With Boltzmann equation in r2SCAN, with Sr's mass set to 40.1, we obtain for Ga2Sr3Ge4O14 (C2) (temperature: 300, grain: 20, mass of: Sr, mass: 40.1) a directionally averaged κ_L at 300 K from the r2SCAN phonon BTE with one element's mass altered of 1.98 W m-1 K-1, a lattice thermal conductivity along the most conductive direction at 300 K (BTE, r2SCAN, atomic mass of one element changed) of 2.41 W m-1 K-1, a smallest principal component of the lattice thermal conductivity tensor at 300 K from the Boltzmann transport equation with r²SCAN and a modified mass for one element of 1.60 W m-1 K-1, a ratio of κ_ph along the most conductive direction to that along the least conductive at 300 K with one element assigned a different mass (Boltzmann transport, r²SCAN meta-GGA) of 1.51, a κ_lat (avg., isotopically pure, 300 K, r2SCAN-BTE, mass of one element modified) of 1.99 W m-1 K-1 and a mean fractional linewidth ⟨Γ/ω⟩ at T = 300 K from the phonon BTE (r2SCAN, one element assigned a different mass) of 2.85 %.